DFT (r2SCAN) gives Co$_2$Zr$_2$Y (space group I4/mmm) a N(E) within ~0.2 eV of E$_F$ of 0.621 states/eV per atom.
DFT (r2SCAN) gives Si4Se5S (space group C2/m) a N(E) within ~0.2 eV of E$_F$ of 0.234 states/eV per atom.